DFT results

crystal; case; method; net Bader charge on Zr in the ground state [e]
α-aluminium oxide; Zr-for-Al substitution adjacent to a La-for-Al substitution, charge +1, atom: Zr with 6 O at 2.01 to 2.09 Å, part of the defect; r2SCAN; 2.64